[r2SCAN+rVV10] Pnnm OsSb₂(010)/F4̄3m InP(110): work of separation = 1.36 J/m², shortest distance across = 2.46 Å, interface dipole = -0.000744 eV
[r2SCAN+rVV10] P4/mmm Sr₂Nb₅O₉(001)/Pnma BaCu₂Se₂(100) (remark: this method failed a lab check: work of separation): work of separation = 1.17 J/m²
[r2SCAN+rVV10] rock-salt YBi [Fm3̄m, No. 225]: formation energy = -1.14 eV/atom; vs experiment: formation enthalpy = -44 kcal/mol (NaCl type)
[a dielectric-dependent hybrid + SOC] La₀.₅Y₀.₅Al₀.₅In₀.₅O₃/LaAlO₃, pseudomorphic on NdGaO₃(001) (remark: this method failed a lab check: barrier for electrons): electron barrier from the first layer into the second = -0.740 eV
[r2SCAN+rVV10] P6/mmm LaZn₅(0001)/Fm3̄m Au(100), coincidence cell 3: work of separation = 3.02 J/m², shortest distance across = 2.49 Å, contact potential = -0.454 eV
[r2SCAN with HSE06 band edges] NiSi/AlGaAs₂(001) Schottky junction (remark: this method failed a lab check: a barrier's change between two contacts on one III–V crystal; this method failed a lab check: a barrier's change between two nitrides or other such compounds on Si or Ge): electron barrier = 0.802 eV, hole barrier = 0.938 eV
[r2SCAN+rVV10 with HSE06 band edges] P4/nmm SrTiN2(001) on I4/mmm Rb2HgO2(101): valence offset (film less substrate) = 2.50 eV, conduction offset (film less substrate) = 1.02 eV
[r²SCAN] beta-ThSiO₄: bulk modulus = 164 GPa
[r2SCAN+rVV10] P6₃/mmc MoSe₂(0001)/Fm3̄m RbF(100): work of separation = 0.245 J/m², shortest distance across = 3.60 Å, interface dipole = 0.599 eV
[r2SCAN+rVV10 with HSE06 band edges] C2/c Ta2O5(111) on P21/c LaVO4(001): valence offset (film less substrate) = 0.957 eV, conduction offset (film less substrate) = 0.525 eV
[r2SCAN+rVV10] Pm3̄m TmAu(100)/Ibam SiS₂(010): shortest distance across = 2.64 Å, interface dipole = -0.980 eV
[r2SCAN+rVV10] P4/mbm Mo₃B₂(100)/P6₃/mmc Zr(101̄1), coincidence cell 3: work of separation = 4.89 J/m², shortest distance across = 2.49 Å, contact potential = 0.712 eV
[r²SCAN] LaSnBi [Cmcm, No. 63]: volume = 31.6 Å³/atom
[r2SCAN+rVV10] F4̄3m CdTe(110)/F4̄3m BAs(100), coincidence cell 2: work of separation = 1.07 J/m², shortest distance across = 2.42 Å, interface dipole = -0.438 eV
[r2SCAN+rVV10] Fm3̄m Ag(111)/I4/m Ga₂Te₅(100), coincidence cell 3: shortest distance across = 2.70 Å, interface dipole = -1.17 eV
[r2SCAN+rVV10] P6₃/mmc BaAgSb(0001)/P6₃/mmc MoTe₂(0001): work of separation = 0.559 J/m², shortest distance across = 3.44 Å, interface dipole = -2.29 eV